Calculated properties

a freestanding HfO<sub>2</sub> membrane with (110) faces and 6 cation layers, derived from the centrosymmetric Pbcn polymorph (indices defined for lattice constants 4.9, 5.7, 5.2 Å, nothing adsorbed) was studied in r2SCAN on r2SCAN+rVV10 geometries (remark: not checked against measurements), where its surface energy σ (mean of both faces) equals 1.61 J m-2, its energy measured from that of the bulk P21/c monoclinic structure equals 421.6 meV per cation, its E(parent bulk) − E(monoclinic P21/c bulk) equals 92.7 meV per cation and its abs. face-to-face vacuum-level offset equals 0.00 eV.

a free-standing (11-20) film of 6 cation layers cut from α (corundum, R-3c) Al2O3 (indexed on a 4.8 × 4.8 × 13.0 Å cell, with 2 NH3 taken up on each face per 36 Å² cell) was studied in one-shot HSE06 on r2SCAN+rVV10 orbitals and geometries (remark: not checked against measurements), where its surface energy σ (mean of both faces, relative to the crystal and free NH3 at 0 K) equals 0.88 J m-2, its energy above the bulk α polymorph (corundum, R-3c) plus free NH<sub>3</sub> at 0 K equals 162.4 meV per cation and its integral adsorption energy per NH<sub>3</sub>, starting from the uncovered film (negative for exothermic uptake) equals -1.385 eV.

a free-standing (001) film of 6 cation layers cut from monoclinic (P21/c) Hf0.5Zr0.5O2 (Hf and Zr in alternate planes, with 1 × (3 O replaced by 2 N) on each face per 27 Å² cell) was studied in LDA on r2SCAN+rVV10 geometries (remark: not checked against measurements), where its surface energy σ (mean of both faces, relative to the crystal and free NH3 and H2O at 0 K) equals 5.18 J m-2, its E − E<sub>ref</sub> (ref.: bulk monoclinic P21/c with isolated NH<sub>3</sub> and H<sub>2</sub>O at 0 K) equals 1433.8 meV per cation, its E(parent bulk) − E(monoclinic P21/c bulk) equals 0.3 meV per cation, its substitution energy relative to the bare film per 3 O replaced with 2 N, with NH<sub>3</sub> as reactant and H<sub>2</sub>O as product (negative if favourable) equals 5.437 eV and its abs. face-to-face vacuum-level offset equals 0.05 eV.

Within rev-vdW-DF2, the (103) face of Pt<sub>2</sub>Si (diplatinum silicide) (I4/mmm, #139) (outer planes as cut: Si/Pt/Pt/Si at depths of 0.0/0.4/1.3/1.8 Å, axes: 4.0 × 4.0 × 6.0 Å) (remark: not checked against measurements) is found to have a surface energy σ (at mid-range chemical potentials) of 1.83 J m-2, a surface energy σ (Si-poor limit) of 2.06 J m-2 and a surface energy σ (Si-rich limit) of 1.61 J m-2.